Crystal  Space group  Case  Theory  Cohesive energy (E$_{c}$) [eV atom⁻¹]  experimental value
chalcopyrite CuGaTe$_{2}$  -  -  r²SCAN+rVV10  3.36  cohesive energy = 3.239 eV per atom (heat of atomization)
olivine-type Cd$_{2}$GeO$_{4}$  #62  -  r²SCAN+rVV10  4.20  -
In(OH)3  R-3  -  r²SCAN+rVV10  4.01  -
Zn$_{2}$MoO$_{4}$(SeO$_{3}$)  #4  -  r²SCAN+rVV10  4.56  -
alpha-GeSe  Pnma  on the r2SCAN+rVV10 structure  AFQMC  3.50  cohesive energy = 642 kJ/mol (heats of formation)
cubic CaZrO$_{3}$  #221  -  r²SCAN+rVV10  6.79  -
CsSc(SeO$_{3}$)$_{2}$  #62  -  r²SCAN  4.57  -
cubic Laves phase YFe$_{2}$  -  on the r2SCAN structure  RPA  4.28  -
cubic BaTiO$_{3}$  -  on the r2SCAN structure  AFQMC  6.33  -
Cu3SbSe4  I-42m  -  r²SCAN+rVV10  3.47  -
LuCoC$_{2}$  #38  -  r²SCAN+rVV10  6.65  -
RbY(TeO3)2  Pnma  -  r²SCAN  4.68  -